We ran rev-vdW-DF2 on a substitutional Sn impurity at a lattice site 2.3 Å beneath the (101̄1) surface of Ru and found that its vertical offset of Sn above the highest atoms of the clean substrate is -2.27 Å, its Δr(Sn) relative to the lattice site is 0.00 Å, its shortest d(Sn–Ru) is 2.71 Å, its QTAIM charge of Sn is 0.69 e and its largest host-lattice atomic displacement u_max is 0.17 Å.